When CF3C(O)2CHC(CF3)O* dissociation into CHC(CF3)O* and CF3C(O)O* on Rh(111) is calculated with optB88-vdW//rev-vdW-DF2 (remark: not checked against measurements), the surface reaction energy ΔE, each adsorbate in its own cell is -0.88 eV.

We ran rev-vdW-DF2//r2SCAN+rVV10 on the reaction Hf(NMe2)4 → C8H23HfN4* + H* (by C-H scission; Hf(NMe2)4 = tetrakis(dimethylamido)hafnium) at a full inhibitor layer of pyridine (bound by pyridine → C5H4N* + ½ H2; 4.7 per nm²), less one molecule per cell, on clean (111) facet of Cu (cell footprint 1.48 nm²) (remark: not checked against measurements; a product has no bond to the surface, and might desorb) and found that its reaction energy with the products still adsorbed, referenced to the separated reactants is 0.55 eV.

We ran optB88-vdW//rev-vdW-DF2 on the reaction Ta(C2H5)(CH3)3Cl* → Ta(C2H4)(CH3)3Cl* + H* on Al-terminated Al3Ta(110) (remark: this method puts whole depositions too far uphill) and found that its surface reaction energy ΔE, each adsorbate in its own cell is 0.45 eV.

When the reaction H* + H* → H2(g) (recombinative desorption) at two neighbouring top atoms (N-H and N-H) on H-covered AlN(000-1) (H on three top atoms in four, 1.00 nm² cell) is calculated with rev-vdW-DF2//r2SCAN+rVV10 (remark: not checked against measurements), the reaction energy including product desorption is 4.73 eV.